Simulation summary

Compound  Symmetry  Theory  Remark  Result  expt.
Sr₂VP₃O₁₂  C2/c, #15  r2SCAN meta-GGA  -  magnitude of the V quadrupole coupling constant 5.13 MHz; highest pure quadrupole resonance frequency of vanadium 1.03 MHz  -
Y2Pt4In3Ge  P-4m2  r2SCAN meta-GGA  -  Y 4d orbital occupancy per atom 1.9; occupied Y 4d band centre relative to EF -2.65 eV; Pt 5d orbital occupancy per atom 9.0; occupied Pt 5d band centre relative to EF -3.43 eV; In 5s orbital occupancy per atom 1.2; occupied In 5s band centre relative to EF -6.40 eV  -
TlErIn2Br6  R3  HSE06 hybrid DFT  4f levels left out  calculated smallest valence-to-conduction band separation at the same k-point 3.65 eV  -
Lu2Pd2Pb  P4/mbm  r2SCAN meta-GGA  -  shear modulus 30.9 GPa; E 83.8 GPa; Poisson's ratio 0.36; mass density 12 g/cm³; bulk modulus (K) 96.4 GPa; universal elastic anisotropy index 0.27  -
Rh₄Sc₄Y₅  I4/m, #87  r2SCAN meta-GGA  -  ε1 at 633 nm -0.12; Im(ε) at 633 nm 16  -
calcite-type FeBO₃  -  HSE06 hybrid DFT  -  largest magnitude of the magnetisation integrated over one Fe-centred atomic sphere 4.10 μB  ordered moment 4.7 μB (for Fe, 77 K)
NpNiRbS₃  P2₁/m, #11  r2SCAN+rVV10  -  average net Bader charge per Rb atom 0.82 e; average net Bader charge per Ni atom 0.53 e; average net Bader charge per Np atom 1.95 e; average net Bader charge per S atom -1.10 e  -
AgMg₄Y  P-62m, #189  r2SCAN meta-GGA  -  interstitial electron count per f.u. 0.15  -
Nb₃Ta₃Sb₂  Pmm2, #25  r2SCAN meta-GGA  -  K0 190 GPa  -
Pt₆NiHf  P4/mmm, #123  r2SCAN meta-GGA  -  D(EF) 0.98 per eV per atom  -
FeLa₃Sb  Pm-3m, #221  r2SCAN+rVV10  -  plasma frequency 4.79 eV; root-mean-square Fermi velocity 6.02 ×10⁵ m/s; interconnect figure of merit ρλ 13.2 ×10⁻¹⁶ Ω m²  -
FrCuAmS3  Cmcm  r2SCAN+rVV10  -  Cu 3d orbital occupancy per atom 9.6; occupied Cu 3d band centre relative to EF -2.38 eV; Am 6d orbital occupancy per atom 2.3; Am 5f orbital occupancy per atom 6.3; occupied Am 5f band centre relative to EF -1.08 eV; S 3p orbital occupancy per atom 4.7  -